The (11-20) surface of wurtzite MgSe [P63mc] (8.4 Å film) was studied in PW91, where its ionization potential equals 6.38 eV.
The (001) surface of In3GaBi4 [I-42m] (14.7 Å film) was studied in PBEsol, where its calculated band gap equals 0.00 eV.
Within PBE, a (11-20) slab of ordered In0.25Ga0.75P [P3m1] (9.9 Å thick layer) is found to have a surface energy of 0.55 J/m².
A neutral Cu vacancy in KCu4Se3 [P4/mmm] (32-atom cell, from the pure elements) was studied in r2SCAN, where its formation energy equals 0.27 eV.